At the r2SCAN+U level, Ni2PdF6 in P-31m shows a ∂E_g/∂p of -2.7 meV/GPa, a calculated volume deformation potential of the band gap a_V of 0.28 eV, a calculated derivative of the smallest direct gap with respect to ln V of -2.00 eV, a volume scaling exponent of the magnetic moment of 0.04 and a K of 102 GPa.
According to r2SCAN, LaAg2Au2 in C2/m has an elastic constant C44 of 4.9 GPa, an elastic constant C55 of 29.9 GPa, an elastic constant C66 of 25.7 GPa, an elastic constant C15 of -3.7 GPa, an elastic constant C25 of -15.3 GPa and an elastic constant C35 of -0.3 GPa.